Computed values

We ran LAK on r2SCAN geometries on an O atom (bonded to 1 In, 1 Ga and 2 Zn; 2.91 Å from the defect) at an O vacancy (charge 0; the missing O was bonded to 1 In, 1 Ga and 1 Zn; nearest metals Ga at 1.6 Å, Zn at 1.7 Å, In at 2.3 Å, In at 3.0 Å and Zn at 3.1 Å) in amorphous oxide with a metal composition of In:Ga:Zn = 4:2:3 (remark: such values missed their lab check; a learned potential made the glass) and found that its electric quadrupole coupling constant C_Q of the O-17 nucleus is 1.22 MHz.

When the gas-phase reaction SiH2I2 → SiHI + HI is calculated with ωB97M(2)//PBE0-D3(BJ), the reaction enthalpy ΔH_r at T = 298 K is 253.2 kJ/mol.

We ran LAK on r2SCAN geometries on a Ga atom (bonded to 5 O; to 6 O without the defect; 2.40 Å from the defect) at an O vacancy holding one H (charge -1; as H on metal; the missing O was bonded to 1 In and 3 Ga; nearest metals In at 2.0 Å, Ga at 2.1 Å, Ga at 2.2 Å, Ga at 2.4 Å and Ga at 3.2 Å) in amorphous In-Ga mixed oxide with a molar In-to-Ga ratio of 1:2 (remark: such values missed their lab check; a learned potential made the glass; metals trap two of the electrons, and in HSE06 such forms are almost never as stable as charge +1) and found that its ⁷¹Ga C_Q is -26.4 MHz.

When gaseous Bi(SiH3) (name: (silyl)bismuth) is calculated with r2SCAN-D4//ωB97X-D3(BJ) (remark: the singlet is spin-contaminated, so the true gap is probably about twice this), the ΔE_elec(singlet − triplet) is 0.30 eV.